[r²SCAN] Zr5Pb3P (P63/mcm): nearest neighbours (Zr–P) = 2.62 Å, nearest neighbours (Zr–Zr) = 3.02 Å, nearest neighbours (Zr–Pb) = 3.03 Å
[r2SCAN+rVV10] C9H11Cd2NO13 (P-1): electron density of states mass = 9.8 m_e, effective density of conduction states at 300 K = 7.7e+20 per cm³, distance to the next conduction band = 0.24 eV, hole mass = 5.5 m_e, hole density of states mass = 5.4 m_e, effective density of valence states at 300 K = 3.2e+20 per cm³
[r2SCAN+rVV10] C24H27N3O8SZn (P1, triclinic): mean Bader charge (N) = -1.38 e, mean Bader charge (H) = 0.17 e, mean Bader charge (Zn) = 1.37 e, mean Bader charge (C) = 0.22 e, mean Bader charge (O) = -1.31 e, mean Bader charge (S) = 3.22 e
[r2SCAN+rVV10 shifted to the HSE06 gap] La4PtN2Te2 (C2/m, monoclinic): refractive index at 589 nm (at 4° from c) = 3.35, refractive index at 589 nm (nearly perpendicular to the bc plane) = 3.67, refractive index at 589 nm (along b) = 3.80
[r2SCAN+rVV10] Li2PuBr6 (P-31c, trigonal): mean electron effective mass = 26.00 electron masses
[r2SCAN+U+rVV10] Rb3NaTi2Cl9 (Cm, monoclinic): hole mass (along b) = 1.3 m_e, hole mass (at 2° from [101]) = 28 m_e
[r2SCAN+rVV10] AlNbBr8 (Cmcm, orthorhombic): formation energy = -1.1 eV per atom
[r2SCAN+U] Ca2Cr3O8 (P-1, triclinic): Curie temperature = 132 K, mean field temperature = 300 K, Curie Weiss temperature = 298 K, magnon bandwidth = 139 meV, spin wave stiffness = 53 meV Å², exchange stiffness = 0.83 pJ/m